* decomposition of adsorbed SiH3Cl to adsorbed SiH3 and adsorbed Cl on silicon-terminated tetragonal MoSi2(112) with 8.1 preadsorbed chlorine atoms per square nanometer, 1.24 nm² cell: rev-vdW-DF2 (remark: this method missed its lab check on clean surfaces' barriers; the layer has a lower arrangement that the search missed; the surface itself rearranges; may include a further rebuilding of the surface) Ea,app (from the gas-phase reactant) 2.07 eV, transition-state energy relative to that on the clean surface, both referenced to the gas phase 2.07 eV
* the first transition state in the aqueous cleavage of the Ge-Si bond of Ge(SiH3)(OH)F-SiH3 (a cluster model of SiGe) by HF, 3 further explicit waters, etchant at 1 mol/L, associative path; at this point: Ge-F forms and H transfer: ωB97M-V/SMD//B3LYP-D4 WBI of the Ge–Si bond to the leaving group 0.94, IAO-derived charge of the germanium center 0.91 e, IAO charge q(Si) of the leaving atom 0.44 e, WBI of the forming Ge–F bond 0.19
* Si (Fd-3m), Cd substituting for Si at an undissociated screw dislocation, Burgers vector 1/2⟨110⟩, line along ⟨110⟩, core structure: glide set, reconstructed with a double period, one defect per 15.4 Å of line: HSE06 on r2SCAN geometries (remark: the same calculation in r2SCAN missed its lab check) Eb to the dislocation (Eb > 0 attractive), EF − E_VBM = 0.22 eV 1.43 eV, Eb to the dislocation (Eb > 0 attractive), EF − E_VBM = 0.95 eV 0.99 eV
* Cl/ZrN(100) with 19.1 Cl atoms nm⁻² adsorbed on the originally clean surface, reaction HCl(g) → Cl(surface) + 1/2 H2(g), 0.84 nm² cell: r2SCAN+rVV10 (remark: not checked against measurements; a rebuilt layer, which a real surface needn't reach; its electronic state is in doubt; the slab may be too thin) mean reaction energy between zero coverage and this coverage -1.54 eV
* Ga-Zn-O in the amorphous phase (Ga:Zn at. ratio 1:5), Zn atom (bonded to 4 O at 1.89 to 1.99 Å), defect-free, quenched sample 6: r2SCAN with semicore states (remark: such values missed their lab check; a learned potential made the glass) ⁶⁷Zn NQCC (C_Q) 17.3 MHz
* Pr-doped antipolar orthorhombic Pbca HfO2 with 12.5% Pr on the cation sites and 3.12% charge-compensating O vacancies on the O sites, stress-free, one quasi-random Hf28Pr4O62 cell: r2SCAN+rVV10 volume per cation site 34.21 Å3
* amorphous 3:2:1 indium-gallium-zinc oxide, In atom (bonded to 6 O; 1.88 Å from the defect) at an O vacancy (charge +2; the missing O was bonded to 1 In and 2 Ga; nearest metals In at 1.9 Å, Ga at 2.2 Å, Ga at 2.7 Å, Ga at 3.4 Å and Ga at 3.5 Å): DFT-r2SCAN (remark: not checked against measurements; a learned potential made the glass; includes a lasting rearrangement of the glass; without the cell's charged background, about 0.2 eV higher per unit of positive charge; with the core hole its sign may differ) initial-state In 1s core-level shift (CLS) from the mean In binding energy in the defect-free film -0.16 eV, initial-state indium 1s core-electron binding energy minus that of the same atom without the defect 0.17 eV
* C (Fd-3m), complex of substitutional Al and a native C interstitial (Al_C–C_i), charge 0, spin 1/2, about C1 symmetry, nucleus: Al with 5 C at 1.79 to 2.24 Å, part of the defect, 4.11 Å from the atom with the most spin: r2SCAN on HSE06 geometries aluminum-27 nuclear quadrupole coupling eQV_zz/h 25.1 MHz, Voronoi spin population of the atom 0.004 electrons
* CMo (P-6m2), Ga dissolved, rich limits set by the pure elements or spontaneous vacancies, ignoring other compounds: RPBE on r2SCAN geometries (remark: the same calculation in r2SCAN missed its lab check; this route is in doubt) equilibrium Ea for Mo-vacancy-assisted diffusion from the ground-state site, Mo-rich 7.73 eV, equilibrium activation energy Q for diffusion via Mo vacancies in the C-rich limit, measured from its lowest-energy site 7.36 eV
* alpha-quartz O2Si (P3221), interstitial Na (Na_i), charge +1, C1 but nearly C2 symmetry, atom: the defect's Na, with 6 O as neighbours: PBEsol at r2SCAN's lattice ωE (stiffest axis, all other atoms clamped) 385 1/cm
* interstitial H in amorphous In-Ge oxide (In:Ge = 5:1), mean over sites: HSE06 (relaxed in HSE06) + transition-state theory with r2SCAN prefactors (remark: a learned potential made the glass; not checked against measurements; in r2SCAN it would probably ionise first at some sites) order of magnitude (log10) of the per-second rate of the lowest-barrier H hop among the metals at 100 °C, charge state -1 3.0, order of magnitude (log10) of the per-second rate of the lowest-barrier H hop among the metals at 250 °C, charge state -1 5.9, order of magnitude (log10) of the per-second rate of the lowest-barrier H hop among the metals at 400 °C, charge state -1 7.5
* monoclinic HfO2 (P21/c), complex of a Si atom occupying a Hf lattice site and interstitial Li (Si_Hf–Li_i), charge 0, spin 1/2, about C1 symmetry, nucleus: Hf with 7 O at 2.04 to 2.24 Å, 3.37 Å from the atom with the most spin: DD-PBE0 on HSE06 geometries (remark: this charge is never the stable one; the isotropic part lacks core polarization) ¹⁷⁷Hf Fermi contact hyperfine interaction 13.2 MHz, dipolar ¹⁷⁷Hf hyperfine coupling constant T (A∥ = a_iso + 2T) 0.98 MHz